Neutral interstitial nitrogen in Sb2 Ti6 V1 (space group P6̄2m) (27-atom cell, from the pure elements) was studied in HSE06 hybrid DFT (remark: doubtful: it includes the strain energy of another functional's geometry), where its ΔE_f equals -3.10 eV.
Within DFT (PBEsol), a neutral Ir vacancy in Y2Ir3Zn (space group R-3m) (24-atom cell, from the pure elements) is found to have a ΔE_f of 2.20 eV.
Within HSE06 hybrid DFT, a neutral vacant arsenic site (site 4 of 7) in Al1 As7 Ga5 In1 (space group R3m) (42-atom cell, from the pure elements) (remark: doubtful: it includes the strain energy of another functional's geometry) is found to have a ΔE_f of 3.71 eV.
A neutral vacant lead site (site 2 of 4) in Pb7 Se1 Te6 (space group I4/mmm) (28-atom cell, from the pure elements) was studied in AM05 (remark: doubtful: it includes the strain energy of another functional's geometry), where its ΔE_f equals 1.60 eV.
A neutral aluminum antisite on the gallium site (site 5 of 6) in Al1 As8 B1 Ga6 (space group Pm) (64-atom cell, from the pure elements) was studied in r²SCAN+D3(BJ), where its ΔE_f equals -0.31 eV.
A neutral gallium antisite on the antimony site (site 2 of 3) in ordered Ga₀.₈Al₀.₂As₀.₄Sb₀.₆ (space group Cm) (30-atom cell, from the pure elements) was studied in r2SCAN meta-GGA, where its ΔE_f equals 1.54 eV.
Within MACE-MPA-0 (machine-learned potential), a neutral Rh vacancy (6-fold site) in Ba3Rh7B2 (space group C2/m) (36-atom cell, from the pure elements) is found to have a ΔE_f of 1.17 eV.
Within HSE06 hybrid DFT, a neutral vacant tellurium site (site 2 of 3) in Ge5 Te6 (space group C2/m) (33-atom cell, Ge-rich) (remark: doubtful: it includes the strain energy of another functional's geometry) is found to have a ΔE_f of -0.01 eV.
Within r2SCAN meta-GGA, a neutral vacant copper site in Ba2 Cu1 Ge1 Si2 (space group Fmmm) (24-atom cell, from the pure elements) is found to have a ΔE_f of 1.06 eV.
Within DFT (PBEsol), neutral interstitial hydrogen in Cs1 F6 Ga1 Sn1 (space group P1) (27-atom cell, from the pure elements) is found to have a ΔE_f of 1.68 eV.
A neutral tantalum antisite on the copper site in Cu1 Ta3 (space group Pm3̄n) (32-atom cell, Ta-rich) was studied in HSE06 hybrid DFT (remark: doubtful: it includes the strain energy of another functional's geometry), where its ΔE_f equals -0.65 eV.
Within SOGGA11, a neutral vacant bromine site (site 6 of 6) in Ag3 Br6 Rb1 (space group P1) (30-atom cell, from the pure elements) (remark: doubtful: it includes the strain energy of another functional's geometry) is found to have a ΔE_f of -0.97 eV.
A neutral vacant tin site in Co1 Ir2 Sc3 Sn3 (space group P6̄2m) (27-atom cell, from the pure elements) was studied in PET-OMat-S (machine-learned potential), where its ΔE_f equals 2.61 eV.
Within HSE06 hybrid DFT, a neutral vacant boron site in B2 Fe1 Nb2 (space group P4/mbm) (30-atom cell, from the pure elements) (remark: doubtful: it includes the strain energy of another functional's geometry) is found to have a ΔE_f of 3.17 eV.
Within PET-MAD-S 1.6 (machine-learned potential), a neutral titanium antisite on the tantalum site in Ba3 O9 Ta2 Ti1 (space group P3̄m1) (45-atom cell, from the pure elements) is found to have a ΔE_f of -1.48 eV.
A neutral vacant titanium site (site 3 of 3) in ordered Zr₀.₆₂₅Ti₀.₃₇₅N (space group P2/m) (32-atom cell, from the pure elements) was studied in MACE-MPA-0 (machine-learned potential), where its ΔE_f equals 3.42 eV.
A neutral aluminum interstitial in Al11 Ca1 Rh1 (space group P1̄) (26-atom cell, from the pure elements) was studied in HSE06 hybrid DFT (remark: doubtful: it includes the strain energy of another functional's geometry), where its ΔE_f equals 2.66 eV.
Neutral interstitial carbon in Ag8 Mg1 Sn2 (space group P1̄) (33-atom cell, from the pure elements) was studied in HSE06 hybrid DFT (remark: doubtful: it includes the strain energy of another functional's geometry), where its ΔE_f equals 3.98 eV.
Within r²SCAN+D4, a neutral vacant cadmium site in ordered Cd₀.₂₅Zn₀.₇₅Te (space group P4̄m2) (32-atom cell, from the pure elements) is found to have a ΔE_f of 2.55 eV.
Within r²SCAN+rVV10, neutral interstitial boron in Cr1 Pt2 (space group Fmmm) (36-atom cell, Cr-rich) (remark: doubtful: it includes the strain energy of another functional's geometry) is found to have a ΔE_f of 0.60 eV.
A neutral lithium antisite on the zinc site in Li4 N2 Zn1 (space group R3̄m) (28-atom cell, from the pure elements) was studied in SevenNet-l3i5 (machine-learned potential), where its ΔE_f equals 0.81 eV.
Within HSE06 hybrid DFT, a neutral copper antisite on the sulfur site (3-fold site) in Cu1 Ga1 S3 Zr1 (space group Cmcm) (36-atom cell, from the pure elements) (remark: doubtful: it includes the strain energy of another functional's geometry) is found to have a ΔE_f of 3.53 eV.
A neutral vacant vanadium site in C5 Nb2 Ta1 V2 (space group C2/m) (30-atom cell, from the pure elements) was studied in HSE06 hybrid DFT (remark: doubtful: it includes the strain energy of another functional's geometry), where its ΔE_f equals 4.58 eV.
A neutral zinc antisite on the cadmium site in ordered Mg₀.₂₅Cd₀.₅Zn₀.₂₅Se (space group P4̄2m) (32-atom cell, from the pure elements) was studied in DFT (PBEsol), where its ΔE_f equals -0.13 eV.
A neutral lanthanum antisite on the calcium site in Ca2 La1 Se3 (space group P3̄m1) (24-atom cell, from the pure elements) was studied in DFT (PBEsol), where its ΔE_f equals 0.04 eV.
A neutral vacant selenium site (site 1 of 3) in ordered MoSSe₀.₇₅Te₀.₂₅ (space group Cm) (24-atom cell, from the pure elements) was studied in r²SCAN+rVV10 (remark: doubtful: it includes the strain energy of another functional's geometry), where its ΔE_f equals 3.03 eV.
Within PET-OMat-S (machine-learned potential), a neutral tellurium interstitial in Ba2 S2 Te2 Zr1 (space group I4/mmm) (35-atom cell, from the pure elements) is found to have a ΔE_f of 1.34 eV.
A neutral vacant lithium site in Cs1 Li1 Mg1 S2 (space group I4̄m2) (25-atom cell, from the pure elements) was studied in PET-OMat-S (machine-learned potential), where its ΔE_f equals 2.97 eV.
Within HSE06 hybrid DFT, a neutral indium antisite on the calcium site in Ca3 Co1 In3 Sn2 (space group P6̄2m) (27-atom cell, from the pure elements) (remark: doubtful: it includes the strain energy of another functional's geometry) is found to have a ΔE_f of 0.82 eV.
A neutral oxygen interstitial in Nb1 O12 Sc6 (space group R3̄) (38-atom cell, from the pure elements) was studied in DFT (PBEsol), where its ΔE_f equals 0.70 eV.
A neutral P vacancy (site 1 of 4) in In2GaBP4 (space group Pm) (32-atom cell, from the pure elements) was studied in r²SCAN+D4, where its ΔE_f equals 0.80 eV.
A neutral gold interstitial in Au3 Ca2 Zn6 (space group P31m) (33-atom cell, from the pure elements) was studied in optB88-vdW (remark: doubtful: it includes the strain energy of another functional's geometry), where its ΔE_f equals 0.29 eV.